Ag8Zn4In [C2/m]
functional: DFT (r2SCAN)
E_form: -0.02 eV/atom

Ti-Nb-Ru compound TiNbRu [Cmcm, #63]
functional: DFT (r2SCAN)
bare conduction-electron plasma energy E_p: 4.95 eV
lowest principal unscreened plasma frequency: 3.60 eV
energy of the lowest plasmon mode: 12.81 eV
absorptance averaged over the solar spectrum in the opaque limit: 39 %
visible light transmittance of a 10 nm film: 11 %
hyperbolic bandwidth: 0.00 eV

Mg-Ag-Ga compound MgAg2Ga3 [Cmmm, #65]
functional: DFT (r2SCAN)
Ag–Ga nearest-neighbor distance: 2.72 Å
Mg–Ga nearest-neighbor distance: 2.81 Å

TiTaTe4 (titanium tantalum telluride) [C2/m, #12]
functional: r2SCAN+rVV10
worst-axis ρ_0λ: 100 ×10⁻¹⁶ Ω m²

KHg5Br11 (potassium mercury bromide) [C2/m, #12]
functional: r2SCAN+rVV10
Hg–Br nearest-neighbor distance: 2.46 Å
K–Br nearest-neighbor distance: 3.37 Å

Dy-Ni-In compound DyNiIn2 [Cmcm, #63]
functional: DFT (r2SCAN)
CIELAB lightness L*: 77
color coordinate a*: 0.00
CIELAB yellow-blue coordinate b*: 5
chroma C*: 5

Ca3K2Si3O10 [P-1, #2]
functional: DFT (r2SCAN)
atomic volume: 13.6 Å³ per atom

Fe-Co compound Fe3Co5 [Amm2, #38]
functional: DFT (r2SCAN)
electron occupation of the 3d subshell per iron atom: 6.7
Fe 3d-band center vs. E_F (occupied states): -3.17 eV
electron occupation of the 3d subshell per cobalt atom: 7.7
Co 3d-band center vs. E_F (occupied states): -3.20 eV